Y$_{12}$Ni$_{6}$Sn (Im$\bar{3}$), Pt substituting for Ni, 1 in 12 | HSE06 | density of states within about 0.4 eV of the Fermi level: 0.643 states/eV per atom